When InCuSiTe4 (I-4, tetragonal) is calculated with r2SCAN, the cell volume per atom is 31.7 A^3/atom. When AgLiBa2P2 (C2/m, monoclinic) is calculated with PBEsol (remark: doubtful), the conduction-band effective mass is 0.37 m₀. We ran HSE06 on Mg2YPd2 (I4/mmm) (on the lattice of Mg2YNi2) and found that its calculated bandgap energy is 0.00 eV. We ran r2SCAN on InAgSr (Imm2, orthorhombic) (biaxial ε_∥ = -2.25%, (001) plane) and found that its cell volume per atom is 27.0 A^3/atom. When Ti3Pd5 (P4/mmm) (+1.6% biaxial strain in the (110) plane, other dimensions held) is calculated with MEAM (force field) (remark: without LO-TO splitting), the highest optical phonon frequency at Γ is 249 1/cm. We ran MACE-MPA-0 (machine-learned potential) on BaCaIr2Ge6 (Amm2) and found that its cell volume per atom is 21.0 A^3/atom. We ran SOGGA on Bi2MgCaRb2 (P-4m2, tetragonal) and found that its θ_D from elastic constants is 145.4 K. When CrWO4 (Immm, orthorhombic) is calculated with PBEsol+DMFT, the highest long-lived on-site d-electron moment in the paramagnetic (PM) phase is 2.895 μB and the largest equal-time local magnetic moment of any d shell is 3.063 μB. We ran r2SCAN+D3(BJ) on SnGeSSe3 (P3m1, trigonal) and found that its frequency of the lowest Γ-point optical mode (negative values denote imaginary frequencies) is 24.09 1/cm. When Zr2CdC (P63/mmc) is calculated with optB86b-vdW, the calculated bandgap energy is 0.00 eV. We ran r2SCAN+SOC on Mn2CaP2 (P-3m1, trigonal) ([0001] axis strained uniaxially by +1.5%) and found that its net magnetic moment μ is 1.24 Bohr magnetons per atom. We ran LDA on Hf3ZrC4 (Cmmm, orthorhombic) and found that its DOS near E_F (about ±0.2 eV) is 0.147 states/eV per atom.